Computed values

InGaZnO4 (space group P2/m), Rh_Ga, cation-ordered structure, total magnetic moment 2 μB for q = 0 and 1 μB for q = -1
functional: r²SCAN
remark: one charge would lose its carrier to a band; such energies were too low in their lab check
vertical optical ionization energy, electron to the conduction band, initial charge state -1: 0.57 eV
E_em for hole capture at q = -1 (vertical, if radiative): 1.22 eV

GaN, Ga_i, total magnetic moment 0 μB for q = +3 and 1 μB for q = +2
functional: DD-r2SCAN
remark: such values missed their lab check
vertical optical ionization energy, electron to the conduction band, initial charge state +2: 2.36 eV
E_em for hole capture at q = +2 (vertical, if radiative): 1.33 eV

monoclinic HfO2 (space group P21/c), interstitial H next to interstitial H, net spin 0 μB at charge 0 and 1 μB at charge -1
functional: HISS
remark: one charge is never the lowest (negative U); such values missed their lab check
vertical optical ionization energy, electron to the conduction band, initial charge state -1: 1.96 eV

monoclinic ZrO2 (space group P21/c), S on O's site, on the O site with 3 Zr neighbours at a mean 2.09 Å, net spin 0 μB at charge +4 and 1 μB at charge +3
functional: HSE06
remark: it has rearranged away from the named sites; one charge is never the lowest (negative U); the host also self-traps holes; such energies were too low in their lab check
vertical optical transition energy for hole ionization at q = +4: 4.02 eV

β-Si3N4, Fe_i, spin magnetic moments of 2 and 3 μB in charge states 0 and -1, respectively, metastable in charge state -1
functional: HISS
remark: such values missed their lab check
vertical optical ionization energy, electron to the conduction band, initial charge state -1: 2.58 eV
E_em for hole capture at q = -1 (vertical, if radiative): 4.05 eV

4H-SiC (space group P63mc), vacancy of C, on the quasi-cubic site of C, net spin 1 μB at charge -1 and 0 μB at charge -2
functional: HSE06
remark: one charge is never the lowest (negative U); this level is far from its measurements; such energies were too low in their lab check
vertical optical ionization energy, electron to the conduction band, initial charge state -2: 1.00 eV
E_em for hole capture at q = -2 (vertical, if radiative): 2.14 eV

hexagonal La2O3 (space group P-3m1), Zr on La's site, net spin 0 μB at charge +1 and 1 μB at charge 0, in a metastable form at charge +1
functional: r²SCAN
remark: such energies were too low in their lab check
vertical optical ionization energy, electron to the conduction band, initial charge state 0: 1.22 eV

monoclinic Ga2O3, H_i–V_O pair, O sublattice position coordinated by 4 Ga atoms, mean separation 2.01 Å, total spin magnetization 0 μB (charge state +3), 1 μB (charge state +2), metastable state of the +2 defect
functional: DD-r2SCAN
remark: one charge is never the lowest (negative U); the pair isn't bound at some charges; such values missed their lab check
vertical optical ionization energy, electron to the conduction band, initial charge state +2: 2.48 eV

alpha-Al2O3 (space group R-3c), Ir_Al, total magnetic moment 0 μB for q = 0 and 1 μB for q = -1
functional: HSE06
remark: such energies were too low in their lab check
vertical optical ionization energy, electron to the conduction band, initial charge state -1: 3.57 eV
E_em for hole capture at q = -1 (vertical, if radiative): 4.54 eV

quartz (SiO2) (space group P3221), P_Si, total magnetic moment 0 μB for q = +1 and 1 μB for q = 0
functional: DD-r2SCAN
remark: one charge is never the lowest (negative U); such values missed their lab check
vertical optical ionization energy, electron to the conduction band, initial charge state 0: 6.42 eV
E_em for hole capture at q = 0 (vertical, if radiative): 4.16 eV

bixbyite In2O3, V_O, total magnetic moment 0 μB for q = +2 and 1 μB for q = +1
functional: HSE06
remark: such energies were too low in their lab check
vertical optical ionization energy, electron to the conduction band, initial charge state +1: 0.59 eV

ordered Hf0.5Zr0.5O2 (space group Pc), W_Hf, total magnetic moment 3 μB for q = -1 and 2 μB for q = -2
functional: HSE06
remark: one charge is never the lowest (negative U); such energies were too low in their lab check
vertical optical ionization energy, electron to the conduction band, initial charge state -2: 1.78 eV

Ge, Os_Ge, total magnetic moment 0 μB for q = 0 and 1 μB for q = -1
functional: HISS
remark: such values missed their lab check
vertical optical ionization energy, electron to the conduction band, initial charge state -1: 0.27 eV
E_em for hole capture at q = -1 (vertical, if radiative): 0.79 eV
vertical optical transition energy for hole ionization at q = 0: 1.04 eV